First-principles data

At the DFT (PBE) level, hexagonal BeThSi (P6_3/mmc, #194) shows a density ρ of 7.86 g/cm3, a cohesive energy (E_coh) of 5.51 eV per atom and a density of states at the Fermi level of 0.21 per eV per atom.
According to r2SCAN+rVV10, orthorhombic ordered Rb0.5K1.5PtTe2 (Pmm2, #25) has a V/N of 32.5 Å³/atom.
At the r2SCAN+rVV10 level, Fe2S3 (Cmc21) shows a magnetization M of 0.00 μB/atom.
According to hybrid DFT (HSE06), Hg3Te2Br2 (C2) has a calculated E_g^dir of 2.61 eV. As measured, Hg3Te2Br2 (cubic, I213) has a band gap of 2.7 eV.
At the hybrid DFT (HSE06) level, monoclinic AuCsSb (C2/m, #12) shows a calculated E_g^dir of 0.41 eV.
According to r2SCAN+rVV10, celestine (strontium sulphate) has a magnetization M of 0.00 μB/atom.
At the hybrid DFT (HSE06) level, Cs2PSe5 (P-1) shows a calculated E_g^dir of 2.46 eV.
According to PBEsol, quasi-harmonic to first order, orthorhombic CrGdB4 (Cmmm, #65) has an orientationally averaged linear TEC α at T = 300 K (GGA-PBEsol) of 5.4 ×10⁻⁶ K⁻¹, a linear thermal expansivity α averaged from 300 K to 1000 K using the PBEsol functional of 7.2 ×10⁻⁶ K⁻¹, a PBEsol Grüneisen parameter γ at 300 K of 1.25 and a PBEsol thermal pressure coefficient at 300 K of 3.43 MPa/K.
According to DFT (r2SCAN), orthorhombic InPtNb (Pnma, #62) has an E_form of -0.36 eV per atom.
At the HSE06 with spin-orbit coupling level, CsAu3S2 (C2) shows a Rashba spin-orbit coupling parameter at the bottom of the conduction band in HSE06 of 0.59 eV Å, a uniaxial spin fraction at the CB edge (HSE06) of 99 %, a HSE06-calculated overall uniaxial share of spin polarisation at the conduction band edge of 95 %, a HSE06 VBM valley splitting of 0.000 meV and an E_g^dir − E_g (HSE06+SOC) of 0.00 eV.
According to DFT (r2SCAN), orthorhombic RhLaNH (Pmmm, #47) has a V/N of 13.6 Å³/atom.
According to r2SCAN+U+rVV10, trigonal Mn5Cl8 (P-3m1, #164) has an E_form of -1.44 eV per atom.
At the r2SCAN+U level, monoclinic PbCoO5P (C2/c, #15) shows a magnetization M of 0.00 μB/atom.
At the r2SCAN+rVV10 level, monoclinic Al3Tl2K2F13 (P2_1/m, #11) shows an E_form of -3.38 eV per atom.
According to DFT (r2SCAN), cubic SnCdNa2 (F-43m, #216) has a density ρ of 4.85 g/cm3, an E_hull (compound itself excluded from the hull) of 28 meV per atom, a cohesive energy (E_coh) of 1.87 eV per atom and a density of states at the Fermi level of 0.03 per eV per atom.
According to hybrid DFT (HSE06), PbF4 (P4/nbm) has a calculated E_g^dir of 3.48 eV.